{"formula": "Li4CrGeO6", "sg": "C2", "xc": "r2SCAN+U", "Bader volume averaged over Li sites [Å³]": 2.9, "Bader volume averaged over Cr sites [Å³]": 6.7, "Bader volume averaged over Ge sites [Å³]": 6.0, "Bader volume averaged over O sites [Å³]": 12.8}
{"formula": "Ca5Bi", "sg": "Cmmm", "xc": "r2SCAN", "reflectivity (450 nm) [%]": 40, "reflectivity (550 nm) [%]": 47, "reflectivity (633 nm) [%]": 50, "reflectivity (650 nm) [%]": 50}
{"formula": "BaSrSnO4", "sg": "Cmcm", "xc": "r2SCAN", "Bader partial charge averaged over Ba sites [e]": 1.54, "Bader partial charge averaged over Sr sites [e]": 1.62, "Bader partial charge averaged over Sn sites [e]": 2.54, "Bader partial charge averaged over O sites [e]": -1.42}
{"formula": "MgMnV4O12", "sg": "C2", "xc": "r2SCAN+U", "Pugh's ductility index (B/G)": 2.39, "longitudinal speed of sound [km s⁻¹]": 4.69, "vt [km s⁻¹]": 2.43, "vm [km s⁻¹]": 2.72, "Debye temperature (ΘD) [K]": 340, "minimum lattice thermal conductivity κ_min [W/m-K]": 0.94}